Simulation summary

DFT (r2SCAN) gives Hg3Zn2Te5 in I-4m2 (-2.4% uniaxial strain along [001]) a mean transverse strain ε<sub>trans</sub> of 0.954 %. DFT (r2SCAN) gives wurtzite BP (-1.6% [0001] uniaxial strain) a mean transverse strain ε<sub>trans</sub> of 0.069 %. DFT (r2SCAN) gives wurtzite MgSe in P6<sub>3</sub>mc, no. 186 (+0.75% [11-20] uniaxial strain) a mean transverse strain ε<sub>trans</sub> of -0.258 %. r²SCAN+D3(BJ) gives delta-Sb<sub>2</sub>Te (+1.6% [1-100] uniaxial strain) a mean transverse strain ε<sub>trans</sub> of -0.647 %. DFT (r2SCAN) predicts that trigonal SnSiC in P-3m1, no. 164 (-1.5% [1-100] uniaxial strain) has a mean transverse strain ε<sub>trans</sub> of 0.262 %. hybrid DFT (HSE06) predicts that rhombohedral SnCdPb<sub>2</sub>Se<sub>4</sub> in R3m, no. 160 (-1.6% [0001] uniaxial strain) has a mean transverse strain ε<sub>trans</sub> of 0.535 %. DFT (r2SCAN) predicts that tetragonal Sn<sub>3</sub>Si<sub>7</sub> in I-4m2, no. 119 (-3% [110] uniaxial strain) has a mean transverse strain ε<sub>trans</sub> of 0.917 %. hybrid DFT (HSE06) predicts that rhombohedral AlGa<sub>5</sub>P<sub>2</sub>As<sub>4</sub> in R3, no. 146 (+2.4% [1-100] uniaxial strain) has a mean transverse strain ε<sub>trans</sub> of -0.523 %. DFT (r2SCAN) predicts that tetragonal WRb<sub>2</sub>OCl<sub>5</sub> in I4mm, no. 107 (+0.75% [001] uniaxial strain) has a mean transverse strain ε<sub>trans</sub> of -0.220 %. DFT (r2SCAN) predicts that stannite SnHgCu<sub>2</sub>S<sub>4</sub> (+2% [110] uniaxial strain) has a mean transverse strain ε<sub>trans</sub> of -0.654 %. DFT (r2SCAN) gives trigonal Nb<sub>2</sub>TiBaO<sub>8</sub> in P-3m1, no. 164 (+1.5% [11-20] uniaxial strain) a mean transverse strain ε<sub>trans</sub> of -0.535 %. DFT (r2SCAN) gives tetragonal ZnCN<sub>2</sub> in I-42d, no. 122 (-1.5% [110] uniaxial strain) a mean transverse strain ε<sub>trans</sub> of 0.301 %. DFT (r2SCAN) predicts that tetragonal Li<sub>2</sub>K<sub>2</sub>SeTe in P4mm, no. 99 (-2.4% [110] uniaxial strain) has a mean transverse strain ε<sub>trans</sub> of 0.550 %. DFT (r2SCAN) gives trigonal AlInPAs in P3m1, no. 156 (-4.5% [1-100] uniaxial strain) a mean transverse strain ε<sub>trans</sub> of 1.195 %. DFT (r2SCAN) predicts that trigonal Ag<sub>2</sub>Cu<sub>3</sub>Ni in P-3m1, no. 164 (-1% [0001] uniaxial strain) has a mean transverse strain ε<sub>trans</sub> of 0.302 %. r²SCAN+D3(BJ) predicts that Hf2SSe2Te in P3m1 (-0.75% uniaxial strain along [11-20]) has a mean transverse strain ε<sub>trans</sub> of 0.145 %. DFT (r2SCAN) gives tetragonal B<sub>3</sub>N<sub>2</sub>As in I-4m2, no. 119 (+0.75% [110] uniaxial strain) a mean transverse strain ε<sub>trans</sub> of -0.133 %. r²SCAN+rVV10 gives trigonal Mo<sub>4</sub>STe<sub>7</sub> in P3m1, no. 156 (-1% [0001] uniaxial strain) a mean transverse strain ε<sub>trans</sub> of 0.074 %. DFT (PBEsol) gives hexagonal AuScGe in P6<sub>3</sub>mc, no. 186 (+1% [11-20] uniaxial strain) a mean transverse strain ε<sub>trans</sub> of -0.347 %. DFT (r2SCAN) predicts that trigonal CV<sub>2</sub> in P-3m1, no. 164 (+3% [0001] uniaxial strain) has a mean transverse strain ε<sub>trans</sub> of -0.476 %. DFT (r2SCAN) gives tetragonal SiTe<sub>2</sub> in I-42d, no. 122 (-0.8% [001] uniaxial strain) a mean transverse strain ε<sub>trans</sub> of 0.391 %. hybrid DFT (HSE06) predicts that Si4C3Ge in I-42m (+1% uniaxial strain along [110]) has a mean transverse strain ε<sub>trans</sub> of -0.175 %. DFT (r2SCAN) predicts that tetragonal ZnBeS<sub>2</sub> in P-4m2, no. 115 (+3% [001] uniaxial strain) has a mean transverse strain ε<sub>trans</sub> of -0.972 %. hybrid DFT (HSE06) gives trigonal Ag<sub>3</sub>PO<sub>4</sub> in P-3m1, no. 164 (+0.5% [11-20] uniaxial strain) a mean transverse strain ε<sub>trans</sub> of -0.242 %.